{"compound": "δ3-molybdenum mononitride", "system": "+2% (0001) biaxial strain", "method": "rSCAN", "remark": "doubtful: the average over energy may be far from the value at the Fermi level itself, and can even change the other way", "electronic DOS in a window of about ±0.4 eV centered on the Fermi energy [states/eV per atom]": 0.371}
{"compound": "orthorhombic SnGeTe₄", "space_group": "Cmc2₁, No. 36", "system": "+1.5% (010) biaxial strain", "method": "LDA", "cell volume per atom [A^3/atom]": 29.8}
{"compound": "tetragonal VMoS₅", "space_group": "I4mm, No. 107", "method": "revPBE", "electronic DOS in a window of about ±0.2 eV centered on the Fermi energy [states/eV per atom]": 0.677}
{"compound": "cubic PbMgFeH₆", "space_group": "F4̄3m, No. 216", "method": "GW (G0W0@PBE)", "calculated E_gap [eV]": 1.26}
{"compound": "In2Ga3N5", "space_group": "R3m", "method": "PET-OMat-S (machine-learned potential)", "bulk elastic modulus [GPa]": 140}
{"compound": "monoclinic CdZnSeTe", "space_group": "Pm, No. 6", "method": "PBEsol+D3", "directional harmonic mean hole mass ⟨1/mh*⟩⁻¹ [mₑ]": 0.187}
{"compound": "rhombohedral iron(II) chloride (FeCl₂)", "space_group": "R3̄m, No. 166", "experiment": "a = 3.593, c = 17.58 Å (lawrencite, 298 K, X-ray diffraction), density 3.16 g/cm³ (hexagonal, 298 K)", "method": "rev-vdW-DF2", "lattice parameter a [Å]": 3.471, "c-axis length [Å]": 17.54, "density [g cm⁻³]": 3.451, "mean nearest-neighbour distance [Å]": 2.449, "minimum nearest-neighbour distance for Fe [Å]": 2.449}
{"compound": "hexagonal TlNbSi₂", "space_group": "P6₃mc, No. 186", "method": "PET-MAD-S 1.6 (machine-learned potential)", "remark": "without LO-TO splitting", "highest-frequency Γ mode without LO–TO splitting [cm^-1]": 418}
{"compound": "rhombohedral cobalt aluminide (CoAl)", "space_group": "R3̄m, No. 166", "system": "FM spin arrangement", "experiment": "CoAl (Pm-3m): formation enthalpy -110 kJ/mol", "method": "PBE", "formation enthalpy [eV/atom]": -0.25}
{"compound": "orthorhombic Co₅Pd", "space_group": "Amm2, No. 38", "system": "ε_biax = +3% in the (001) plane, all other strains zero", "method": "AM05", "electronic DOS in a window of about ±0.4 eV centered on the Fermi energy [states/eV per atom]": 1.042, "spin polarization ratio near the Fermi energy [%]": -66.43, "largest local magnetic moment (spin contribution) [Bohr magnetons]": 1.758}
{"compound": "orthorhombic Al₄PAs₃", "space_group": "Pmm2, No. 25", "system": "+2% (001) biaxial strain", "method": "GFN1-xTB (tight binding)", "cell volume per atom [A^3/atom]": 21.9}
{"compound": "tetragonal KCuTiN₂", "space_group": "P4̄m2, No. 115", "system": "+0.5% (001) biaxial strain", "method": "LDA", "remark": "without LO-TO splitting", "highest-frequency Γ mode without LO–TO splitting [cm^-1]": 554}
{"compound": "cubic MoCo", "space_group": "Pm3̄m, No. 221", "method": "LDA", "remark": "not the ground state", "electronic DOS in a window of about ±0.2 eV centered on the Fermi energy [states/eV per atom]": 2.014, "average electron speed at the Fermi level [10⁵ m/s]": 2.716, "spin polarization ratio near the Fermi energy [%]": -33.79, "largest local magnetic moment (spin contribution) [Bohr magnetons]": 0.998}
{"compound": "Sn2Ge3Si3", "space_group": "P3m1", "method": "rev-vdW-DF2", "cell volume per atom [A^3/atom]": 25.1}
{"compound": "orthorhombic tridymite (silicon dioxide)", "space_group": "C222₁, No. 20", "system": "ε_[100] = -1%, uniaxial", "experiment": "unstrained SiO2 (phase not stated): band gap 9.0 eV (300 K)", "method": "r²SCAN", "calculated E_gap [eV]": 6.17}
{"compound": "Sn3MgO4", "system": "sheet, -0.75% biaxial strain in its plane", "method": "PBE+D3(BJ)", "strain energy [meV/atom]": 1.277, "average in-plane stress (tensile positive) [N/m]": -0.638}
{"compound": "orthorhombic B₃Sb₂As", "space_group": "Imm2, No. 44", "system": "-1.5% (001) biaxial strain", "method": "PBEsol", "remark": "without LO-TO splitting", "highest-frequency Γ mode without LO–TO splitting [cm^-1]": 690}
{"compound": "MgSnSiO5", "space_group": "Amm2", "system": "+2.4% uniaxial strain along [001]", "method": "PBEsol", "directional harmonic mean hole mass ⟨1/mh*⟩⁻¹ [mₑ]": 2.803}
{"compound": "rhombohedral Mg₂AsI", "space_group": "R3m, No. 160", "method": "r2SCAN+D3(BJ)", "cell volume per atom [A^3/atom]": 31.1}
{"compound": "hexagonal Sc₂InGaSe₆", "space_group": "P6̄m2, No. 187", "method": "LDA", "cell volume per atom [A^3/atom]": 24.9}
{"compound": "orthorhombic Al₃GaSb₂As₂", "space_group": "Fmm2, No. 42", "system": "+1.6% (001) biaxial strain", "method": "LAK", "directional harmonic mean hole mass ⟨1/mh*⟩⁻¹ [mₑ]": 0.188}
{"compound": "antimony tritelluride (Sb₂Te₃)", "system": "2D sheet, in-plane εxx = εyy = +1%", "method": "PBE+D3(BJ)", "electron affinity χ [eV]": 4.31}
{"compound": "Ba4HfO6", "space_group": "R-3c", "system": "+1% biaxial strain in the (0001) plane, other dimensions held", "method": "PBE0@PBE", "calculated minimum direct band gap [eV]": 5.346}
{"compound": "orthorhombic GaB₃N₂As₂", "space_group": "Pmm2, No. 25", "method": "rev-vdW-DF2", "formation enthalpy [eV/atom]": 0.14}